First-principles data

| Formula | Space group | Case | Theory | Remark | Result |
|---|---|---|---|---|---|
| K2LiRhH6 | #164 | - | G0W0 with spin-orbit coupling | - | computed electronic band gap 5.37 eV |
| BiGeSbO6 | #149 | gap: HSE06, wavelength: 589, thickness: 500 | r²SCAN with independent particles and HSE06's gap, where absorption reaches 1 per μm | by direct transitions alone, 0.48 eV above the indirect gap | photon energy at α = 1 × 10⁴ cm⁻¹ 4.22 eV |